Crystal	Space group	System	Theory	Calculated band gap [eV]
AuHg₄	I4/mmm, no. 139	on the lattice of AuAg4	hybrid DFT (HSE06)	0.00
CsRbSn₂O₃	R-3m, no. 166	-	r²SCAN-L	1.30
Zr₃Rh₂Ga₄	P-6, no. 174	at 4 GPa	DFT (PBEsol)	0.00
Pb5Ge4Si7	Pm	+1.8% shear strain between [010] and [001]	hybrid DFT (HSE06)	0.00